FeSbO4 [P2/c]; r2SCANh; calculated least direct gap: 3.37 eV; density: 5.47 g/cm³; energy above competing phases: 63 meV/atom; vs expt.: FeSbO4 (rutile, P42/mnm): density 6 g/cm³ (powder)
AgPaO3 (silver protactinium oxide) [R-3c, rhombohedral]; DFT (r2SCAN); energy of formation: -2.7 eV/atom
magnesium telluride (MgTe) [Pa-3, cubic]; r2SCAN+rVV10; density: 4.11 g/cm³; energy above competing phases: 83 meV/atom; cohesive energy: 3.11 eV/atom; vs expt.: MgTe (phase not stated): cohesive energy 571 kJ/mol, or 2.96 eV per atom (heats of formation); MgTe (wurtzite, P63mc): density 3.85 g/cm³
CoAl3 intermetallic [C2/m, monoclinic]; DFT (r2SCAN); energy of formation: -0.4 eV/atom; vs expt.: CoAl3 (phase not stated): formation enthalpy -36.4 kcal/mol (298 K)
Ti7Nb2N9 (titanium niobium nitride) [Fm-3m, cubic], (100)-oriented surface; DFT (r2SCAN); surface energy: 1.4 J/m2
SrCu2O4 [Pbcm]; the RPA on two polymorphs (on r2SCAN's orbitals); energy above the other structure by the RPA: 2 meV per atom
Lu2TiO5 (lutetium titanium oxide) [Cmcm, orthorhombic]; G0W0@r2SCAN; calculated band gap by G0W0: 5.36 eV
Ba3BiO5 [Cm]; r2SCAN+rVV10; volume: 19 Å³/atom
NaBa2Ca2B3N6 [C2/m, monoclinic]; DFT (r2SCAN); volume: 16 Å³/atom
MgV2F12 (magnesium vanadium fluoride) [P31c, trigonal]; r2SCAN+U+rVV10; net moment: 0.0 μB/atom
Ga2AlAs3 (gallium aluminum arsenide) [I-4m2, tetragonal]; r2SCAN+rVV10; net moment: 0.0 μB/atom
Sr2Be(SO4)(OH)2F2 [C2, monoclinic]; HSEsol; net moment: 0.0 μB/atom
YZrSb (yttrium zirconium antimonide) [I4/mmm, tetragonal]; DFT (r2SCAN); shear modulus: 45 GPa; Young's modulus: 114 GPa
Sn4B2O11 [P2, monoclinic]; hybrid DFT (HSE06); calculated least direct gap: 2.81 eV; calculated band gap with spin-orbit coupling: 2.78 eV
ZrTa2 intermetallic [P-3m1, trigonal]; DFT (r2SCAN); bulk modulus: 149 GPa
Y3Nb2Si3 (yttrium niobium silicide) [P63/mcm, hexagonal]; DFT (r2SCAN) (remark: the magnetic order is undecided); largest atomic moment: 0.03 μB; magnetisation: 0.02 T; size of the spin polarisation at Fermi level: 15 %
Hg2PdAu2F18 (mercury palladium gold fluoride) [P-3, trigonal]; hybrid DFT (HSE06); calculated band gap: 3.7 eV
Ca7Mg10Al16Te40 (calcium magnesium aluminum telluride) [R3, rhombohedral]; DFT (r2SCAN); calculated band gap: 2.0 eV
ScZr3Mn2Al6 intermetallic [P3m1, trigonal]; DFT (r2SCAN); mean energy of a set of vacancies: 2.15 eV
Na3ScO3 (sodium scandium oxide) [C2/m, monoclinic]; a learned potential, on a structure that the potential relaxed and DFT didn't; volume by a learned potential, on a structure that it relaxed and DFT didn't: 14.99 Å³ per atom; formation energy by a learned potential, on a structure that it relaxed and DFT didn't: -2.270 eV per atom; energy above rivals by a learned potential, on a structure that it relaxed and DFT didn't: 170 meV per atom
ZrW3O8 (zirconium tungsten oxide) [P63mc, hexagonal]; DFT (r2SCAN); density: 8.70 g/cm³; energy above competing phases: 116 meV/atom; cohesive energy: 6.76 eV/atom
Y2Pt5Ga4 intermetallic [P-3m1, trigonal]; MS2; net moment: 0.0 μB/atom
Tl2Ir2O7 [Fd-3m]; DFT (r2SCAN); net moment: 0.2 μB/atom
RhTi3Se6 (rhodium titanium selenide) [P-31m, trigonal], (2-1-12)-oriented surface; DFT (r2SCAN) (remark: on (2−1−12), next to Rh); barrier to splitting adsorbed H2 in r2SCAN: 0.04 eV; transition-state energy for splitting H2 in r2SCAN: -0.40 eV; energy of H2's fragments side by side in r2SCAN: -0.68 eV